When the reaction [C4H9S]* + MoO2Cl2 → Cl* + [C4H9S]MoO2Cl at a full inhibitor layer of butanethiol (bound by BuSH → C4H9S* + ½ H2; 5.7 per nm²) on Ru(0001) with a (2×2) overlayer of 0.25 ML O in hcp hollow sites (1.76 nm² supercell) is calculated with r²SCAN+rVV10 (remark: not checked against measurements; from a constrained structure, not a true saddle; the top may be a constrained point on the way into the layer), the ΔETS (vs. separated reactants) is 1.45 eV. When the reaction HfCl4 → HfCl3* + Cl* at a full inhibitor layer of aniline (bound by aniline → C6H6N* + H*; 2.7 per nm²), less one molecule per cell, on bare amorphous Al₂O₃ substrate (1.11 nm² supercell) is calculated with HSE06-D3(BJ)//r²SCAN+rVV10 (remark: not checked against measurements; one patch of a glass that a learned potential made), the ΔETS (vs. separated reactants) is -1.11 eV, the surface reaction barrier starting from the adsorbed state is 1.00 eV, the change in transition-state energy due to the inhibitor (inhibited − uninhibited, most favorable site on each) is 1.68 eV and the ΔE_rxn (separated reactants → adsorbed products) is -2.11 eV. When the reaction HfCl4 → HfCl3* + Cl* at a full inhibitor layer of 1-hexyne (bound by BuCCH + OH* → C6H9* + H2O; 5.0 per nm²), less one molecule per cell, on amorphous HfO₂ film surface with an areal OH density of 6.7/nm² (1.19 nm² supercell) is calculated with optB88-vdW//r²SCAN+rVV10 (remark: not checked against measurements; one patch of a glass that a learned potential made; the top may be a constrained point on the way into the layer), the ΔETS (vs. separated reactants) is -0.30 eV and the change in transition-state energy due to the inhibitor (inhibited − uninhibited, most favorable site on each) is 1.70 eV. When the reaction Ru(dmpd)2 → Ru(dmpd)* + dmpd* (Ru(dmpd)2 = bis(2,4-dimethylpentadienyl)ruthenium) at a full inhibitor layer of butanethiol (bound by BuSH → C4H9S* + ½ H2; 6.1 per nm²), less one molecule per cell, on bare Cu(111) (1.48 nm² cell) is calculated with r²SCAN+rVV10 (remark: not checked against measurements; a surface atom is drawn up, over an unknown barrier; from a constrained structure, not a true saddle; its electronic state is in doubt), the ΔETS (vs. separated reactants) is 4.78 eV, the surface reaction barrier starting from the adsorbed state is 5.41 eV and the change in transition-state energy due to the inhibitor (inhibited − uninhibited, most favorable site on each) is 4.49 eV. When the reaction [C6H5N]H* + LaCp3 → [C6H5N]La(C5H5)2* + CpH (LaCp3 = tris(cyclopentadienyl)lanthanum) at a full inhibitor layer of aniline (bound by aniline → C6H6N* + ½ H2; 2.7 per nm²) on bare (110) face of tungsten (1.48 nm² supercell) is calculated with optB88-vdW//r²SCAN+rVV10 (remark: not checked against measurements), the ΔETS (vs. separated reactants) is 0.27 eV, the surface reaction barrier starting from the adsorbed state is 1.60 eV, the ΔE_rxn (separated reactants → adsorbed products) is -0.36 eV and the energy of the separated products relative to the separated reactants is 0.39 eV. When the reaction InMe3 → InMe2* + Me* (InMe3 = trimethylindium) at a full inhibitor layer of aniline (bound by aniline → C6H6N* + ½ H2; 4.5 per nm²), less one molecule per cell, on clean (100) surface of TiN (1.78 nm² supercell) is calculated with rev-vdW-DF2//r²SCAN+rVV10 (remark: not checked against measurements; its electronic state is in doubt), the ΔETS (vs. separated reactants) is 0.23 eV, the surface reaction barrier starting from the adsorbed state is 1.04 eV and the change in transition-state energy due to the inhibitor (inhibited − uninhibited, most favorable site on each) is 0.72 eV. When the reaction [C2H3O2]* + RuCpEt(CO)2 → [C2H3O2]Ru(C5H5)Et(CO)* + CO (RuCpEt(CO)2 = dicarbonyl(cyclopentadienyl)(ethyl)ruthenium) at a full inhibitor layer of acetic acid (bound by AcOH + OH* → C2H3O2* + H2O; 3.4 per nm²) on amorphous SiO₂ film surface with an areal OH density of 4.1/nm² (1.45 nm² supercell) is calculated with HSE06-D3(BJ)//r²SCAN+rVV10 (remark: not checked against measurements; an unconfirmed saddle; one patch of a glass that a learned potential made; the slab has a lower form), the ΔETS (vs. separated reactants) is 1.88 eV and the surface reaction barrier starting from the adsorbed state is 2.63 eV.